Simulation summary

When an O atom (bonded to 4 Zn; 3.74 Å from the defect) at interstitial H (charge +1; as a hydroxyl; nearest metals Zn at 2.3 Å, Zn at 2.4 Å, Zn at 2.4 Å, Zn at 2.6 Å and Zn at 2.7 Å) in non-crystalline In–Ga–Zn oxide with [In]:[Ga]:[Zn] = 1:1:4 is calculated with HSE06 on r2SCAN geometries (remark: such values missed their lab check; a learned potential made the glass; includes a lasting rearrangement of the glass), the quadrupole coupling C_Q of ¹⁷O is -2.19 MHz.
We ran transition-state theory on rev-vdW-DF2//r2SCAN+rVV10 on the reaction Hf-O-H* + Ti(OMe)4 → Hf-O-Ti(OMe)3* + MeOH (next cycle's ligand exchange; following O-H* + HfCl4 → O-HfCl3* + HCl and then O-HfCl3* + H2O → O-HfCl2(OH)* + HCl and then O-HfCl2(OH)* + H2O → O-HfCl(OH)2* + HCl and then O-HfCl(OH)2* + H2O → O-Hf(OH)3* + HCl; the grafted Hf is bonded to one O and one OH of the surface) on OH-terminated α-cristobalite SiO2(101), 4.9 single SiOH/nm² (1.63 nm² cell) (remark: r2SCAN+rVV10 missed its lab check on barriers; the products lie above the transition state) and found that its log10 of the rate constant of crossing the barrier in s⁻¹ (from the adsorbed state, 100 °C) is 2.8, its log10 of the rate constant of crossing the barrier in s⁻¹ (from the adsorbed state, 200 °C) is 4.8, its log10 of the rate constant of crossing the barrier in s⁻¹ (from the adsorbed state, 300 °C) is 6.2 and its log10 of the rate constant of crossing the barrier in s⁻¹ (from the adsorbed state, 400 °C) is 7.1.